Calculated properties

The (11-20) facet of B4 OZn (6.6 Å film) was studied in DFT-PBE, where its average distance from each atom to its closest neighbor equals 1.927 Å, its distance between the top and bottom atomic planes of the slab equals 4.955 Å and its min. internuclear distance equals 1.887 Å.

Within DFT-PBEsol, the (0001) facet of dhcp Co (9.9 Å film) is found to have an average distance from each atom to its closest neighbor of 2.400 Å, a distance between the top and bottom atomic planes of the slab of 7.850 Å and a min. internuclear distance of 2.388 Å.